DFT results

HSE06 on r2SCAN+rVV10 geometries predicts that a freestanding ZrO<sub>2</sub> membrane with (001) faces and 6 cation layers, derived from the monoclinic P21/c polymorph (H<sub>2</sub>O adsorbed on both faces, 3 per 27 Å² on each) (remark: not checked against measurements; sensitive to the arrangement of H; the k-mesh can miss a band edge) has an electron affinity (from the bulk band edge, mean of both faces) of 1.58 eV. HSE06 on r2SCAN+rVV10 geometries gives a slab model of the tetragonal HfO<sub>2</sub> (001) surface (P42/nmc, free-standing, 6 cation layers) (indexed with a = 3.6 Å, b = 3.6 Å, c = 5.2 Å, 1 × (O → 2 Cl) per 25 Å² surface cell on each side) (remark: not checked against measurements; it may have no barrier to the lower form; only metastable; the k-mesh can miss a band edge) an electron affinity (from the bulk band edge, mean of both faces) of 3.75 eV.